{"compound": "tetragonal Ta₂V₂Cr₇WMo₄", "space_group": "I4̄2m, tetragonal", "method": "r²SCAN", "mean density of states in a window of roughly ±0.4 eV centred on E_F [states/eV per atom]": 0.593}
{"compound": "orthorhombic ZrPtSb", "space_group": "Pnma, orthorhombic", "method": "LDA", "mean density of states in a window of roughly ±0.4 eV centred on E_F [states/eV per atom]": 0.582}
{"compound": "monoclinic Ti₂Nb₆C₄AsP₃", "space_group": "Cm, monoclinic", "method": "HSE06", "mean density of states in a window of roughly ±0.4 eV centred on E_F [states/eV per atom]": 0.241}
{"compound": "orthorhombic Fe₂PdNi₅", "space_group": "Pbam, orthorhombic", "system": "under biaxial strain of +0.5% in the (001) plane", "method": "PBEsol", "mean density of states in a window of roughly ±0.4 eV centred on E_F [states/eV per atom]": 0.884, "spin polarisation near the Fermi level [%]": -63.23, "largest local spin magnetic moment μ_spin [μ_B]": 2.923, "strain energy [meV atom⁻¹]": 0.354, "mean in-plane stress σ_∥ (positive = tensile) [GPa]": 1.239}
{"compound": "tetragonal uranium diantimonide", "space_group": "P4/nmm, tetragonal", "method": "PBEsol+SOC", "mean density of states in a window of roughly ±0.4 eV centred on E_F [states/eV per atom]": 1.642, "largest local spin magnetic moment μ_spin [μ_B]": 1.410, "maximum magnitude of the site-projected orbital moment [μ_B]": 2.439, "experimental value": "ordered moment 1.9 μB (ZrSiS type, for U)"}
{"compound": "rhombohedral Mg₂ScWO₆", "space_group": "R3, rhombohedral", "system": "R3 ordering, 25% unlike pairs", "method": "WC", "mean density of states in a window of roughly ±0.4 eV centred on E_F [states/eV per atom]": 0.607}
{"compound": "orthorhombic La₂BiTe", "space_group": "Cmme, orthorhombic", "system": "under biaxial strain of +1.5% in the (001) plane", "method": "r2SCAN+SOC", "mean density of states in a window of roughly ±0.4 eV centred on E_F [states/eV per atom]": 0.533}
{"compound": "monoclinic TaNb₂Co₂Al₇", "space_group": "Cm, monoclinic", "system": "-1.5% strain applied along the [010] axis", "method": "LDA", "mean density of states in a window of roughly ±0.4 eV centred on E_F [states/eV per atom]": 0.671}
{"compound": "rhombohedral CaNbO₂", "space_group": "R3̄m, rhombohedral", "method": "PBEsol", "mean density of states in a window of roughly ±0.4 eV centred on E_F [states/eV per atom]": 0.290, "highest phonon frequency at q = 0 for the cell used in the calculation [cm-1]": 509.7}
{"compound": "rhombohedral Y₅Ti₃N₈", "space_group": "R3̄m, rhombohedral", "system": "ε = +1.6% along [11̄00], all other strain components zero", "method": "r2SCAN+SOC", "mean density of states in a window of roughly ±0.4 eV centred on E_F [states/eV per atom]": 0.287}
{"compound": "orthorhombic In₇AlP₈", "space_group": "Pmm2, orthorhombic", "method": "OFR2", "remark": "doubtful: the cells may differ in a second way, such as a distortion that only some of them made, so their differences needn't come from the stated change", "mean density of states in a window of roughly ±0.4 eV centred on E_F [states/eV per atom]": 0.327}
{"compound": "cubic AuBiAs", "space_group": "P2₁3, cubic", "method": "PBEsol", "mean density of states in a window of roughly ±0.4 eV centred on E_F [states/eV per atom]": 0.432, "modulus of rigidity (Hill average) [GPa]": 23.69, "Young's modulus (Voigt–Reuss–Hill average) [GPa]": 65.29, "second-order elastic constant C11 [GPa]": 132.7, "second-order elastic constant C12 [GPa]": 67.62, "second-order elastic constant C44 [GPa]": 19.11}
{"compound": "monoclinic HfZrTi₂Te₈", "space_group": "P2/m, monoclinic", "system": "-1.5% strain applied along the [100] axis", "method": "r2SCAN+D3(BJ)", "mean density of states in a window of roughly ±0.4 eV centred on E_F [states/eV per atom]": 0.375, "strain energy [meV atom⁻¹]": 1.681, "uniaxial stress σ (positive in tension) [GPa]": -1.265}
{"compound": "orthorhombic Cd₄Sn₃S₇", "space_group": "Imm2, orthorhombic", "method": "GAM", "mean density of states in a window of roughly ±0.4 eV centred on E_F [states/eV per atom]": 0.080}
{"compound": "rhombohedral TaNb₃Fe₈", "space_group": "R3m, rhombohedral", "system": "ferromagnetic", "method": "rVV10", "mean density of states in a window of roughly ±0.4 eV centred on E_F [states/eV per atom]": 1.312, "spin polarisation near the Fermi level [%]": -5.97, "largest local spin magnetic moment μ_spin [μ_B]": 1.393}
{"compound": "GeC2P4", "space_group": "Pn-3m", "method": "PBEsol", "mean density of states in a window of roughly ±0.4 eV centred on E_F [states/eV per atom]": 0.899}